crystal & symmetry & functional & remark & result \\
\hline
Ti3Sn2O10 & Cmm2 & r²SCAN + spin-orbit coupling & - & valence-band spin-splitting energy 0.00 meV; CB spin splitting 0.00 meV \\
Nb14WRh & Cmmm & r2SCAN & - & density of states at the Fermi energy 0.95 per eV per atom \\
tetragonal CaAg$_2$F$_8$ & No. 124 & r2SCAN & - & electron eff. mass (ab plane) 4.0 m₀; m$_e$*[001] 1.4 m₀ \\
orthorhombic Fr$_2$CrAs$_2$ & No. 72 & r²SCAN+rVV10 & - & N(E$_F$) with SOC 0.67 per eV per atom \\
monoclinic Li$_2$PuSe$_3$ & No. 12 & HSE06 & - & calculated bandgap 1.17 eV \\
tetragonal TiGaAl & No. 141 & r2SCAN & - & shortest Ti–Al bond length 2.71 Å; Ga–Ga nearest-neighbor distance 2.72 Å \\
cubic Ca$_3$Co$_4$P$_4$ & No. 217 & r2SCAN & metallic, and in good metals electrons carry most of the heat & Pugh ratio (K/G) 1.66; longitudinal elastic wave velocity (v$_l$) 6.90 km s⁻¹; v$_t$ 3.99 km s⁻¹; average sound speed v$_{avg}$ 4.42 km s⁻¹; θ$_{Debye}$ 530 K; minimum lattice contribution to the thermal conductivity 1.3 W/(m·K) \\
CsLiPuCl5 & C2/c & r²SCAN+rVV10 & - & effective hole mass along the crystallographic c axis 13 m₀ \\